Crystal	Symmetry	Functional	Volume [A^3/atom]
Mg2SeS	P-4m2, #115	HSE06 hybrid DFT	24